First-principles data

Calculations on a V_N center in h-BN (P63/mmc) (at the measured lattice, charge -1, atom: B with 2 N at 1.57 Å and 2 B at 2.03 to 2.06 Å, 1.1 Å from the defect) with r2SCAN meta-GGA (remark: the vacancy's electrons may be shared out unevenly) yield a Bader charge of B (ground state) of 1.17 e and a change in the Bader charge of B (from the perfect crystal) of -1.05 e.